Simulation summary

With r²SCAN, we obtain for a Ge vacancy near the HfO2/Ge(001) interface (site coordinated to 4 Ge in the Ge layer, 3.2 Å below its upper (001) interface with HfO2 (interface 1)) (remark: one site in one model; a metastable level in HSE06; includes a wider rearrangement of the stack; not converged with the cell's size; the same calculation in HSE06 missed its lab check) an energy of the 0/-1 charge transition level above the valence-band maximum of germanium of 0.00 eV.
With r²SCAN, we obtain for near-interface O vacancy in GeO2/Ge(110) (layer: amorphous GeO2, distance from interface 1: 4.4 Å, bonded atoms: 2 Ge) (remark: one site in one model; one charge is only metastable; the same calculation in HSE06 missed its lab check) an energy of the +2/+1 charge transition level above the valence-band maximum of germanium of -0.12 eV, an energy of the +2/0 charge transition level above the valence-band maximum of germanium of -0.71 eV and an energy of the +1/0 charge transition level above the valence-band maximum of germanium of -1.30 eV.